Computed values

Calculations on the point defect Au_Pd (next to 7 Al, 1 Hf and 6 Pd) in HfPd3Al2 [P-3m1, #164] (sublattice concentration 1/18) with r²SCAN+SOC yield a density of states N(E) averaged over approximately E_F ± 0.4 eV of 0.429 states/eV per atom.
Calculations on Sb substituting for As (next to 1 As and 3 Re) in Re3As7 [Im-3m] (1 in 28) with PBEsol yield a density of states N(E) averaged over approximately E_F ± 0.4 eV of 0.469 states/eV per atom.